Computed values

| compound | space group | observed | theory | E$_{form}$ [eV atom⁻¹] |
|---|---|---|---|---|
| Be$_3$La$_2$B$_6$O$_{15}$ | Cc, #9 | - | r²SCAN+rVV10 | -3.0 |
| Sc4Se3S2 | C2/m | - | r²SCAN+rVV10 | -2.1 |
| sodium tetrachloromercurate | Cmmm, #65 | - | r²SCAN+rVV10 | -1.6 |
| KTiSb | P4/nmm | - | DFT-r2SCAN | -0.5 |
| In$_3$Mg$_2$Ag$_3$S$_8$ | R-3m, #166 | - | DFT-r2SCAN | -0.8 |
| Cu$_3$Ta | P4/nmm, #129 | - | DFT-r2SCAN | 0.0 |
| Cs$_2$SiTe$_3$ | C2/m, #12 | - | r²SCAN+rVV10 | -0.8 |
| Co$_7$TaTiHf$_5$CaSb$_7$As | R3m, #160 | - | DFT-r2SCAN | -0.7 |
| AgInSe2 | R3m | AgInSe2 (I-42d): formation enthalpy -241.8 kJ/mol | r²SCAN+rVV10 | -0.4 |
| TiNiPd2 | Cmcm | - | DFT-r2SCAN | -0.6 |
| AgAs$_6$ | R-3, #148 | - | DFT-r2SCAN | 0.1 |
| Al$_6$ZnCa$_3$O$_{13}$ | R3m, #160 | - | DFT-r2SCAN | -3.1 |
| InGa2N3 | Cmc21 | - | r²SCAN+rVV10 | -0.5 |
| HgGaAlSiAs4 | Pc | - | r²SCAN+rVV10 | -0.3 |
| VCs$_3$Te$_3$S | Pnma, #62 | - | r²SCAN+rVV10 | -1.1 |
| calcium metaborate | P-3c1, #165 | CaB2O4 (Pbcn): formation enthalpy -2031 kJ/mol (298 K) | DFT-r2SCAN | -2.8 |